According to HISS, an O vacancy in the interfacial region of orthorhombic HfO2(100) on amorphous SiO2 (site 0.3 Å inside orthorhombic HfO2, counted from interface 1, coordinated to 2 Hf and 1 Si) (remark: one site in one model; shallow levels aren't counted) has a favored charge state at EF = EV of orthorhombic HfO2 of 2 e and an equilibrium defect charge state for EF at the orthorhombic HfO2 CBM of -2 e.